Calculated properties

amorphous mixed oxide of indium, gallium and zinc in the atomic proportions 1:2:1, In atom (bonded to 5 O; 3.00 Å from the defect) at interstitial H (charge -1; as a hydroxyl; nearest metals Ga at 2.5 Å, Ga at 2.5 Å, Ga at 2.8 Å, In at 2.8 Å and In at 3.0 Å) by r²SCAN (remark: not checked against measurements; a learned potential made the glass; it may ionize in a larger cell; metals trap two of the electrons, and in HSE06 such forms are almost never as stable as charge +1; includes a lasting rearrangement of the glass; without the cell's charged background, about 0.2 eV higher per unit of positive charge; with the core hole its sign may differ) → ΔE_B(In 1s, initial state) with respect to the pristine-film In average 0.67 eV, initial-state chemical shift of the In 1s XPS binding energy from the same atom's defect-free value -0.02 eV
amorphous gallium zinc oxide with an atomic Ga:Zn ratio of 1:5, O atom (neighbours Ga at 1.84 Å (which has 4 O), Ga at 1.88 Å (4 O), Ga at 1.97 Å (3 O); 3.52 Å from the defect) at an O vacancy (charge 0; the missing O was bonded to 1 Ga and 3 Zn; nearest metals Ga at 1.6 Å, Zn at 1.7 Å, Zn at 2.6 Å, Zn at 2.8 Å and Ga at 3.2 Å), smeared by 1 eV, energy axis anchored to the peak position measured for ZnO by r2SCAN with a full core hole (remark: such values missed their lab check; a learned potential made the glass) → photon energy at which the O K-edge absorption cross section first reaches 0.25 Mb 532.58 eV, O K-edge XAS centroid (528–548 eV) 538.78 eV, E_peak (O K-edge XAS, peak 1 of 3) 534.4 eV, absorption peak position E_peak at the O K edge (peak 2 of 3) 536.9 eV, O K-edge XAS peak energy E_peak (3rd of 3) 540.0 eV
clean InN(0001)-(2×2) surface with In adatoms, reaction Al(CH3)3(g) → Al(CH3)2* + CH3* (dissociative adsorption; Al(CH3)2 goes to the In rest atom and CH3 to the In adatom) at an adatom and the nearest rest atom (bare In and bare In), 1.30 nm² supercell by HSE06-D3(BJ)//r2SCAN+rVV10 (remark: not checked against measurements) → adsorption energy before reaction, E(adsorbed) − E(separated) -1.52 eV, E(product) − E(separated reactants) -1.36 eV
Li on Mo's site in amorphous MoN, mean over sites by r²SCAN (remark: not checked against measurements; a learned potential made the glass) → ΔE_sub, reference: bulk Li, bulk Mo -0.33 eV
indium monophosphide (InP), P–Si complex (P(In)–Si(In)), charge +2, spin 1/2, about Cs symmetry, nucleus: P with 3 P at 2.24 to 2.25 Å, part of the defect, 2.8 Å from the atom with the most spin by HSE → net unpaired spin inside the atomic Voronoi polyhedron 0.214 electrons, local s-channel spin population (PAW-sphere projection) 0.072 electrons, p-orbital spin population in the atom's PAW sphere 0.098 electrons
a-SiO2 functionalized with OH at 4.1 groups/nm², Br atom (in Br2Ti; bonded to Ti; one of 2 alike) of the adsorbed product of the step O-H* + O-TiBr3* → (O)2TiBr2* + HBr (earlier: TiBr4 binds at O-H and loses Br as HBr), adsorbate coverage of 0.69 per nm² by PBEsol ΔSCF on r2SCAN+rVV10 geometries (remark: its lab check passed, but had no case like this; one small patch, and a learned potential made the glass; the surface is metastable, as it has a lower form; the product may have lower forms) → Br 3d5/2 core-level binding energy (CLBE, from the surface's pre-adsorption vacuum level, aligned to one measured peak) 75.16 eV
β-Si3N4(0001) with 6.0 OH and 6.0 NH per nm², etch step (*N)Si(OH)3 + H2O(g) → *NH + Si(OH)4(g) (H2O breaking the last Si-N back bond, with a neighbouring group of the surface as the proton's relay; once the site has reacted with 2 H2O), 1.50 nm² cell by HSE06-D3(BJ)//r2SCAN+rVV10 (remark: one edge is a state of the slab's back; the reference surface relaxed to a lower form; the surface is metastable, as it has a lower form) → calculated electronic band gap of the thin slab prior to the step, with surface states included 5.03 eV, vacuum-aligned HOMO level of the starting slab -7.11 eV, vacuum-referenced lowest unoccupied eigenvalue of the slab prior to the step -2.09 eV, calculated thin-slab E_gap incl. surface states after reaction and desorption of any volatile product 5.05 eV, top of the slab's occupied states relative to vacuum at the end of the step, with any evolved gas removed -6.52 eV, position of the slab's lowest empty electronic level after the step and loss of any gaseous product (vacuum level set to zero) -1.48 eV
elementary step RuF5(ads) → RuF4(ads) + F(ads) on CsCl-structured RuSi(110) terminated by both Ru and Si, at Ru precoverage of 16.5 nm⁻², supercell area of 0.97 nm² by harmonic transition-state theory on r2SCAN+rVV10//rev-vdW-DF2 (remark: the same calculation in rev-vdW-DF2 missed its lab check on clean surfaces' barriers; the program warned about an electronic state; it may split as it lands; may be too fast, as any rise to the separated fragments isn't counted) → log10(k_f/s⁻¹) at 200 °C 9.4, log10(k_f/s⁻¹) at 300 °C 10.1, log10(k_f/s⁻¹) at 400 °C 10.7
*CHCHCCHCCH + *O → *CHCHCCHCC + *OH on Ir(100) by optB88-vdW//rev-vdW-DF2 (remark: not checked against measurements) → reaction energy with each species adsorbed separately 0.21 eV
F-43m AlSb with [Ge_Al] = 1.1×10²¹ cm⁻³ (6.25% of Al sites), neutral dopant repeated periodically, cell clamped at the dopant-free r2SCAN+rVV10 lattice, SO coupling ignored by LAK on r2SCAN geometries (remark: not checked against measurements) → E_c(L) − E_CBM in the undoped host 0.216 eV, conduction valley offset ΔE_Γ from the band edge (undoped host) 0.705 eV
the gas-phase ligand exchange Co(CH2CHCH2)(CO)3 + SiCl4 → CoCl(CO)3 + SiCl3CH2CHCH2 by ωB97M-V//ωB97X-D3(BJ) (ωB97X-V for some structures) (remark: not checked against measurements) → TS enthalpy at 298 K relative to separated reactants (singlet pathway, step 2 of 2) 159.4 kJ/mol
gas-phase reaction Cu(NEtMe) → Cu + NEtMe by CCSD(T)//PBE0-D3(BJ) (remark: not checked against measurements; the program warned about an electronic state) → BDE at 298 K 213.1 kJ/mol
the gas-phase dissociative ionization e⁻ + La(NH2)(OiPr)2 → La(NH2)(OiPr)⁺ + OiPr + 2 e⁻ by ωB97M-V//ωB97X-D3(BJ) (remark: not checked against measurements) → minimum energy thermochemically required for the reaction at 0 K 9.49 eV
GaSb (F-43m), in tension along [211], other stresses relaxed by GGA-PBEsol → true stress at 1% tensile strain 0.81 GPa, true stress at 2.5% tensile strain 2.00 GPa, true stress at 5% tensile strain 3.83 GPa, true stress at 7.5% tensile strain 5.47 GPa, true stress at 10% tensile strain 6.85 GPa, true stress at 12.5% tensile strain 7.92 GPa
niobium monoarsenide (NbAs) (No. 109), freestanding 0.69-nm-thick (100)-oriented thin film, 4 layers of atoms, upper face decorated with ordered chlorine adatoms (2.4 nm⁻²), J ∥ [001], T = 300 K by PBEsol + non-self-consistent spin-orbit coupling on rescaled r2SCAN geometries (remark: not checked against measurements; a slightly lower magnetic state may exist; for the clean film: a slightly lower magnetic state may exist) → ballistic conductance normalized to the clean-film value in the same crystallographic direction 0.772
Cu3Al (No. 59), unsupported Ø 0.64 nm nanowire with [001] axial orientation, made, with a the shorter of a and b, 12 atoms per period, composition Al3Cu9 by PBEsol on rescaled r2SCAN geometries (remark: partly reconstructed from the ideal cut) → density of states at the Fermi level 0.521 states/(eV atom)